Computed values

[r2SCAN+rVV10] orthorhombic AgMg2GaTe4 (space group Pmn21), (100) slab: surface energy σ = 0.4 J/m²
[r2SCAN meta-GGA] orthorhombic Zr3GeSi (space group Cmmm), (201) slab: surface energy σ = 2.0 J/m²
[r2SCAN+rVV10] Ba3AsP2 (space group P-62m), (11-21) surface (remark: may be polar): surface energy σ = 0.8 J/m²
[r2SCAN meta-GGA] cubic Laves phase ScFe2, (311) slab: surface energy σ = 2.0 J/m²
[r2SCAN meta-GGA] tetragonal TbMnSi (space group P4/nmm), (103) slab: surface energy σ = 1.6 J/m²
[r2SCAN meta-GGA] wurtz-kesterite Li2ZnSnS4, (010) slab: surface energy σ = 0.4 J/m²
[r2SCAN meta-GGA] NiCu2Zn (space group P4/mmm), (221) surface, no spin: surface energy σ = 1.9 J/m²
[r2SCAN+D4] orthorhombic LaS5 (space group Cmcm), (023) slab: surface energy σ = 0.0 J/m²
[DFT (PBEsol)] Co5Rh (space group Cm), (201) surface: surface energy σ = 2.7 J/m²
[r2SCAN meta-GGA] Ga4SnSb2Se (space group I-4), (110) surface (remark: may be polar): surface energy σ = 0.6 J/m²
[r2SCAN meta-GGA] cubic VMo3 (space group Fm-3m), (211) slab: surface energy σ = 3.2 J/m²
[r2SCAN meta-GGA] ThHg6 (space group R-3), (10-11) surface (remark: perhaps lowered by a distortion): surface energy σ = 0.5 J/m²
[r2SCAN meta-GGA] cubic YZrFe4 (space group F-43m), (331) slab: surface energy σ = 2.0 J/m²
[r2SCAN meta-GGA] monoclinic SrCu3Si2 (space group C2/m), (100) slab: surface energy σ = 1.1 J/m²
[r2SCAN meta-GGA] monoclinic Ti5Ru (space group C2/m), (010) slab: surface energy σ = 2.1 J/m²
[r2SCAN meta-GGA] hexagonal Pm3Er (space group P63/mmc), (10-11) slab: surface energy σ = 1.0 J/m²